Simulation summary

PBEsol+DMFT gives AlTiZnGa (space group Pmmm) a maximum PM-phase persistent d-shell moment of 0.102 μ_B, an instantaneous d-shell moment (maximum over sites) of 1.668 μ_B and a quasi-particle mass in units of the bare band mass of 1.135.
PBEsol+DMFT predicts that IrPdZnGa (space group F-43m) has a maximum PM-phase persistent d-shell moment of 0.021 μ_B, an instantaneous d-shell moment (maximum over sites) of 0.681 μ_B and a quasi-particle mass in units of the bare band mass of 1.008.
PBEsol+DMFT predicts that CaFeOS (space group P2₁) (+1.2% biaxial strain in the (100) plane) has a maximum PM-phase persistent d-shell moment of 3.795 μ_B and an instantaneous d-shell moment (maximum over sites) of 3.824 μ_B.
PBEsol+DMFT gives Zr₄NiPd (space group P4/mmm) a maximum PM-phase persistent d-shell moment of 0.162 μ_B, an instantaneous d-shell moment (maximum over sites) of 1.051 μ_B and a quasi-particle mass in units of the bare band mass of 1.115.
PBEsol+DMFT predicts that Ba₂ZrTiN₄ (space group P4mm) (+1.2% biaxial strain in the (001) plane) has a maximum PM-phase persistent d-shell moment of 0.042 μ_B and an instantaneous d-shell moment (maximum over sites) of 1.377 μ_B.
PBEsol+DMFT gives ScZrV₂P₂ (space group I4mm) a maximum PM-phase persistent d-shell moment of 0.117 μ_B, an instantaneous d-shell moment (maximum over sites) of 1.813 μ_B and a quasi-particle mass in units of the bare band mass of 1.174.
PBEsol+DMFT predicts that V₆Sn₂O (space group P-3m1) (on the lattice of Ti6Sn2O) has a maximum PM-phase persistent d-shell moment of 0.464 μ_B, an instantaneous d-shell moment (maximum over sites) of 2.001 μ_B and a quasi-particle mass in units of the bare band mass of 1.649.
PBEsol+DMFT predicts that WMoGeSi₃ (space group Amm2) has a maximum PM-phase persistent d-shell moment of 0.000 μ_B, an instantaneous d-shell moment (maximum over sites) of 1.671 μ_B and a quasi-particle mass in units of the bare band mass of 1.032.
PBEsol+DMFT gives LiSrCuF₆ (space group P312) a maximum PM-phase persistent d-shell moment of 1.790 μ_B and an instantaneous d-shell moment (maximum over sites) of 1.839 μ_B.
PBEsol+DMFT gives CoPS (space group Pmn21) a maximum PM-phase persistent d-shell moment of 0.008 μ_B and an instantaneous d-shell moment (maximum over sites) of 1.303 μ_B.
PBEsol+DMFT gives Mn₂Ge₂STe₃ (space group R3m) (remark: not the ground state) a maximum PM-phase persistent d-shell moment of 4.414 μ_B and an instantaneous d-shell moment (maximum over sites) of 4.462 μ_B.
PBEsol+DMFT gives Ru₃Ni₃Ge₂Si (space group P-62m) a maximum PM-phase persistent d-shell moment of 0.151 μ_B, an instantaneous d-shell moment (maximum over sites) of 1.493 μ_B and a quasi-particle mass in units of the bare band mass of 1.312.
PBEsol+DMFT predicts that Lu₂IrNi₃ (space group R-3m) has a maximum PM-phase persistent d-shell moment of 0.101 μ_B, an instantaneous d-shell moment (maximum over sites) of 1.038 μ_B and a quasi-particle mass in units of the bare band mass of 1.349.
PBEsol+DMFT gives Mo₆PtGa (space group Pm-3) a maximum PM-phase persistent d-shell moment of 0.000 μ_B, an instantaneous d-shell moment (maximum over sites) of 1.768 μ_B and a quasi-particle mass in units of the bare band mass of 1.100.
PBEsol+DMFT gives ZrRuGa (space group P-62m) a maximum PM-phase persistent d-shell moment of 0.076 μ_B, an instantaneous d-shell moment (maximum over sites) of 1.496 μ_B and a quasi-particle mass in units of the bare band mass of 1.053.
PBEsol+DMFT gives TiSe (space group P63/mmc) a maximum PM-phase persistent d-shell moment of 0.193 μ_B, an instantaneous d-shell moment (maximum over sites) of 1.651 μ_B and a quasi-particle mass in units of the bare band mass of 1.290.